First-principles data

1. LaRuSi in P4/nmm: DFT-r2SCAN r2SCAN resistivity of a square wire of width 8 nm at 300 K, including any spin-orbit correction 54.4 μΩ-cm, electron transport relaxation time τ_tr at 300 K (Drude model, r2SCAN, incl. any SOC correction) 7.4 fs, phonon contribution to the resistivity at 77 K from Ziman's formula with the r2SCAN functional and any spin-orbit coupling (SOC) correction 9.76 μΩ-cm, Drude plasma frequency from r2SCAN, SOC-corrected where applicable 3.53 eV, temperature coefficient of resistivity (TCR) due to electron-phonon scattering at 300 K 0.358 % per K, maximum-to-minimum directional resistivity ratio from r2SCAN with any spin-orbit coupling correction 1.34
2. BaPd2Al intermetallic in Pmmn, no. 59: DFT-r2SCAN r2SCAN resistivity of a square wire of width 8 nm at 300 K, including any spin-orbit correction 24.7 μΩ-cm, electron transport relaxation time τ_tr at 300 K (Drude model, r2SCAN, incl. any SOC correction) 18.5 fs, phonon contribution to the resistivity at 77 K from Ziman's formula with the r2SCAN functional and any spin-orbit coupling (SOC) correction 2.84 μΩ-cm, r2SCAN plasma frequency 4.13 eV, r2SCAN phonon-limited temperature coefficient of resistivity α at 300 K with any correction for spin-orbit coupling 0.357 % per K, maximum-to-minimum directional resistivity ratio from r2SCAN with any spin-orbit coupling correction 6.52
3. V3GeC in Cmcm, no. 63: DFT-r2SCAN r2SCAN resistivity of a square wire of width 8 nm at 300 K, including any spin-orbit correction 36.8 μΩ-cm, electron transport relaxation time τ_tr at 300 K (Drude model, r2SCAN, incl. any SOC correction) 9.9 fs, phonon contribution to the resistivity at 77 K from Ziman's formula with the r2SCAN functional and any spin-orbit coupling (SOC) correction 5.20 μΩ-cm, Drude plasma frequency from r2SCAN, SOC-corrected where applicable 3.10 eV, r2SCAN phonon-limited temperature coefficient of resistivity α at 300 K with any correction for spin-orbit coupling 0.408 % per K, maximum-to-minimum directional resistivity ratio from r2SCAN with any spin-orbit coupling correction 2.77
4. Y2InSi2 (yttrium indium silicide) in P4/mbm, no. 127, spin-orbit: if heavy: DFT-r2SCAN r2SCAN resistivity of a square wire of width 8 nm at 300 K, including any spin-orbit correction 46.1 μΩ-cm
5. BaMg2Si2 (barium magnesium silicide) in I4/mmm, no. 139: DFT-r2SCAN r2SCAN resistivity of a square wire of width 8 nm at 300 K, including any spin-orbit correction 119.5 μΩ-cm, electron transport relaxation time τ_tr at 300 K (Drude model, r2SCAN, incl. any SOC correction) 19.7 fs, phonon contribution to the resistivity at 77 K from Ziman's formula with the r2SCAN functional and any spin-orbit coupling (SOC) correction 8.91 μΩ-cm, Drude plasma frequency from r2SCAN, SOC-corrected where applicable 1.96 eV, r2SCAN phonon-limited temperature coefficient of resistivity α at 300 K with any correction for spin-orbit coupling 0.373 % per K, electrical resistivity anisotropy ratio (max/min) 1.37
6. Cr3Si-type V3As: DFT-r2SCAN r2SCAN resistivity of a square wire of width 8 nm at 300 K, including any spin-orbit correction 99.9 μΩ-cm, electron transport relaxation time τ_tr at 300 K (Drude model, r2SCAN, incl. any SOC correction) 12.6 fs, phonon contribution to the resistivity at 77 K from Ziman's formula with the r2SCAN functional and any spin-orbit coupling (SOC) correction 5.45 μΩ-cm, Drude plasma frequency from r2SCAN, SOC-corrected where applicable 2.27 eV, r2SCAN phonon-limited temperature coefficient of resistivity α at 300 K with any correction for spin-orbit coupling 0.409 % per K, maximum-to-minimum directional resistivity ratio from r2SCAN with any spin-orbit coupling correction 1.00
7. CaCu5-type SrCu5 in P6/mmm, no. 191: DFT-r2SCAN r2SCAN resistivity of a square wire of width 8 nm at 300 K, including any spin-orbit correction 13.2 μΩ-cm, Drude relaxation time at 300 K 13.8 fs, phonon contribution to the resistivity at 77 K from Ziman's formula with the r2SCAN functional and any spin-orbit coupling (SOC) correction 1.82 μΩ-cm, r2SCAN plasma frequency 5.86 eV, r2SCAN phonon-limited temperature coefficient of resistivity α at 300 K with any correction for spin-orbit coupling 0.354 % per K, maximum-to-minimum directional resistivity ratio from r2SCAN with any spin-orbit coupling correction 2.05
8. ScCuIn2 in I4/mmm: DFT-r2SCAN r2SCAN resistivity of a square wire of width 8 nm at 300 K, including any spin-orbit correction 29.6 μΩ-cm, electron transport relaxation time τ_tr at 300 K (Drude model, r2SCAN, incl. any SOC correction) 16.1 fs, phonon contribution to the resistivity at 77 K from Ziman's formula with the r2SCAN functional and any spin-orbit coupling (SOC) correction 2.56 μΩ-cm, Drude plasma frequency from r2SCAN, SOC-corrected where applicable 4.65 eV, temperature coefficient of resistivity (TCR) due to electron-phonon scattering at 300 K 0.353 % per K, maximum-to-minimum directional resistivity ratio from r2SCAN with any spin-orbit coupling correction 2.25
9. Sc2InS4 in Fd-3m: DFT-r2SCAN r2SCAN resistivity of a square wire of width 8 nm at 300 K, including any spin-orbit correction 180.6 μΩ-cm, electron transport relaxation time τ_tr at 300 K (Drude model, r2SCAN, incl. any SOC correction) 5.5 fs, phonon contribution to the resistivity at 77 K from Ziman's formula with the r2SCAN functional and any spin-orbit coupling (SOC) correction 21.48 μΩ-cm, Drude plasma frequency from r2SCAN, SOC-corrected where applicable 2.54 eV, temperature coefficient of resistivity (TCR) due to electron-phonon scattering at 300 K 0.367 % per K, maximum-to-minimum directional resistivity ratio from r2SCAN with any spin-orbit coupling correction 1.00
10. InTi3N2 in P63/mmc, spin-orbit: if heavy: DFT-r2SCAN r2SCAN resistivity of a square wire of width 8 nm at 300 K, including any spin-orbit correction 95.9 μΩ-cm, phonon-limited resistivity–density product at 300 K 482.0 μΩ cm g/cm³
11. Sc3Mg2Zr intermetallic in P4/mmm, no. 123: DFT-r2SCAN r2SCAN resistivity of a square wire of width 8 nm at 300 K, including any spin-orbit correction 46.5 μΩ-cm, electron transport relaxation time τ_tr at 300 K (Drude model, r2SCAN, incl. any SOC correction) 10.7 fs, Ziman resistivity ρ_e-ph at T = 77 K 7.03 μΩ-cm, Drude plasma frequency from r2SCAN, SOC-corrected where applicable 3.21 eV, r2SCAN phonon-limited temperature coefficient of resistivity α at 300 K with any correction for spin-orbit coupling 0.360 % per K, maximum-to-minimum directional resistivity ratio from r2SCAN with any spin-orbit coupling correction 2.36
12. Mg8Ga intermetallic in I4/mmm, no. 139: DFT-r2SCAN r2SCAN resistivity of a square wire of width 8 nm at 300 K, including any spin-orbit correction 18.6 μΩ-cm, electron transport relaxation time τ_tr at 300 K (Drude model, r2SCAN, incl. any SOC correction) 17.0 fs, phonon contribution to the resistivity at 77 K from Ziman's formula with the r2SCAN functional and any spin-orbit coupling (SOC) correction 1.00 μΩ-cm, Drude plasma frequency from r2SCAN, SOC-corrected where applicable 6.67 eV, r2SCAN phonon-limited temperature coefficient of resistivity α at 300 K with any correction for spin-orbit coupling 0.366 % per K, electrical resistivity anisotropy ratio (max/min) 1.17